| Compound | Space group | System | Functional | Remark | Result |
|---|---|---|---|---|---|
| InGaZnO₄ | P2/m, no. 10 | pair made of an indium monovacancy and lithium replacing zinc, cation-ordered structure, In site coordinated by 6 O, average distance 2.19 Å, total magnetic moment 2 μB for q = -2 and 1 μB for q = -3 | HSE06 | one charge is never the lowest (negative U); the pair isn't bound at some charges; such values missed their lab check | energy of the effective phonon mode at charge -2, 1D configuration coordinate for the -2/-3 transition 27 meV; Franck–Condon shift d_FC in charge state -3, from the geometry of charge state -2 1.22 eV; Huang–Rhys factor for lattice relaxation after the charge-state change -2 → -3, evaluated in charge state -3 33; energy of the effective phonon mode at charge -3, 1D configuration coordinate for the -2/-3 transition 32 meV |
| alpha-quartz SiO₂ | - | pair made of an oxygen monovacancy and arsenic replacing silicon, μ_tot(q = +2) = 1 μB, μ_tot(q = +1) = 0 μB, q = +2 in a metastable atomic configuration | HSE06 | such values missed their lab check | energy of the effective phonon mode at charge +2, 1D configuration coordinate for the +2/+1 transition 27 meV; Franck–Condon shift d_FC in charge state +1, from the geometry of charge state +2 1.52 eV; Huang–Rhys factor for lattice relaxation after the charge-state change +2 → +1, evaluated in charge state +1 39; energy of the effective phonon mode at charge +1, 1D configuration coordinate for the +2/+1 transition 33 meV; emission linewidth at 0 K for electron capture by the +2 charge state 0.68 eV |
| baddeleyite-type HfO₂ | - | pair made of hydrogen in an interstitial position and scandium replacing hafnium, N↑ − N↓ equivalent to 1 μB at q = +1 and 0 μB at q = 0 | HISS | such values missed their lab check | energy of the effective phonon mode at charge +1, 1D configuration coordinate for the +1/0 transition 27 meV; Franck–Condon shift d_FC in charge state 0, from the geometry of charge state +1 1.48 eV; Huang–Rhys factor for lattice relaxation after the charge-state change +1 → 0, evaluated in charge state 0 45; energy of the effective phonon mode at charge 0, 1D configuration coordinate for the +1/0 transition 29 meV; emission linewidth at 0 K for electron capture by the +1 charge state 0.55 eV |
| alpha-GaN | - | zinc replacing gallium, N↑ − N↓ equivalent to 1 μB at q = 0 and 0 μB at q = -1 | HSE06 | such values missed their lab check | energy of the effective phonon mode at charge 0, 1D configuration coordinate for the 0/-1 transition 25 meV; Franck–Condon shift d_FC in charge state -1, from the geometry of charge state 0 0.45 eV; Huang–Rhys factor for lattice relaxation after the charge-state change 0 → -1, evaluated in charge state -1 9.5; energy of the effective phonon mode at charge -1, 1D configuration coordinate for the 0/-1 transition 39 meV; emission linewidth at 0 K for electron capture by the 0 charge state 0.40 eV |